## cubic AgBiCa (F-43m)
DFT (PBEsol) results
remark: without LO-TO splitting
top zone-centre optical mode: 170 1/cm

## trigonal S2SeTeZr2 (P3m1)
r²SCAN+D3(BJ) results
remark: without LO-TO splitting
top zone-centre optical mode: 322 1/cm

## tetragonal BeCdO2 (P-4m2)
DFT (r2SCAN) results
remark: without LO-TO splitting
top zone-centre optical mode: 714 1/cm

## monoclinic Ca2GaO6Sb (C2/m)
hybrid DFT (HSE06) results
remark: without LO-TO splitting
top zone-centre optical mode: 789 1/cm

## orthorhombic CdHgSe3Zn (Imm2)
PET-OMAD-S (machine-learned potential) results
remark: without LO-TO splitting
top zone-centre optical mode: 201 1/cm

## tetragonal CdSe4SnZn (I-4)
r²SCAN+D3(BJ) results
remark: without LO-TO splitting
top zone-centre optical mode: 247 1/cm

## monoclinic In4SSe (C2/m)
vdW-DF-cx results
remark: without LO-TO splitting
top zone-centre optical mode: 179 1/cm

## NaLiAu2Pb2Te4 (P2), -3% uniaxial strain along [100], other dimensions held
DFT (r2SCAN) results
remark: without LO-TO splitting
top zone-centre optical mode: 230 1/cm

## Ta2Mo2S7Se (P3m1)
r²SCAN+D3(BJ) results
remark: without LO-TO splitting
top zone-centre optical mode: 455 1/cm

## monoclinic GeSi4Sn3 (P2)
DFT (r2SCAN) results
remark: without LO-TO splitting
top zone-centre optical mode: 420 1/cm

## trigonal AsLiSn (P3m1)
vdW-DF-C09 results
remark: without LO-TO splitting
top zone-centre optical mode: 256 1/cm

## AlInSbBi (Pmm2), -2.4% biaxial strain in the (010) plane
DFT-LDA results
remark: without LO-TO splitting
top zone-centre optical mode: 308 1/cm

## orthorhombic CaS3 (Aea2), fixed SrS3 cell
PBEsol+D3 results
remark: without LO-TO splitting
top zone-centre optical mode: 467 1/cm

## trigonal MgO3Zn2 (P-3m1)
DFT (PBEsol) results
remark: without LO-TO splitting
top zone-centre optical mode: 559 1/cm

## orthorhombic PdY (Cmcm), +2.4% strain along [010], no Poisson relaxation
MACE-MPA-0 (machine-learned potential) results
remark: without LO-TO splitting
top zone-centre optical mode: 131 1/cm

## rhombohedral InLuSe2 (R3m)
DFT (r2SCAN) results
remark: without LO-TO splitting
top zone-centre optical mode: 168 1/cm